Calculated properties

Compound  Space group  System  Method  Remark  Most stable charge state (at the core, Fermi level at mid-gap) [e]  Most stable charge state (in the bulk, Fermi level at mid-gap) [e]  Transition level above the bulk valence band (+3/+1, at the core) [eV]  Transition level above the bulk valence band (+1/0, at the core) [eV]  Transition level above the bulk valence band (0/-1, at the core) [eV]
SiC (silicon carbide)  F4̄3m  Na_i at the core of the undissociated screw dislocation, Burgers vector 1/2⟨110⟩, line along ⟨110⟩, core structure: glide set, reconstructed with a double period, one defect per 12.3 Å of line  HSE06 on r2SCAN geometries  not checked against measurements  1  1  0.96  1.25  1.86